Computed values

We ran r2SCAN+rVV10 on the ligand transfer F* + Hhfac → hfac* + HF, which hands hfac to the added Hf atom (originally bonded to 6 F) on HfF<sub>4</sub>(100) surface with one added formula unit of HfF<sub>4</sub> (simulation cell with a 1.52 nm² cross-section parallel to the surface) and found that its O-Hf separation at the saddle point (bond formed in the reaction) is 1.99 Å, its H-F separation at the saddle point (bond formed in the reaction) is 0.96 Å, its r(H-O) at the TS, bond broken is 2.09 Å, its r(F-Hf) at the TS, bond broken is 2.24 Å and its lower bound on the barrier's imaginary frequency along the reaction coordinate at the transition state is 215 cm-1. When the etch step *Hf + *OH + HF(g) + H2O(g) → *Hf-F + H2O(g) + H2O(g) (HF turning OH into H2O, with H2O as the proton's relay) on hydroxylated monoclinic HfO<sub>2</sub>(001) surface bearing 7.6 bridging OH/nm² (simulation cell with a 1.06 nm² cross-section parallel to the surface) is calculated with r2SCAN+rVV10, the O-Hf interatomic distance at the saddle point, longer of two bonds the reaction breaks is 2.29 Å and the lower bound on the barrier's imaginary frequency along the reaction coordinate at the transition state is 148 cm-1.